Compound  Space group  Functional  Result
AlGe₂Sb  I4̄2d  SevenNet-l3i5 (machine-learned potential)  elastic stiffness c44 15.97 GPa; ν (Hill average) 0.386; empirical Vickers hardness estimate 2.251 GPa; polycrystalline longitudinal elastic wave velocity vl 4.210 km/s; transverse acoustic velocity vT in polycrystalline form 1.817 km/s; θD from elastic constants 203.6 K
W₃Nb₂C₂N₃  P3m1  PET-OMAD-S (machine-learned potential)  elastic stiffness c44 177.9 GPa; ν (Hill average) 0.261; polycrystalline longitudinal elastic wave velocity vl 6.781 km/s; transverse acoustic velocity vT in polycrystalline form 3.854 km/s; θD from elastic constants 583.4 K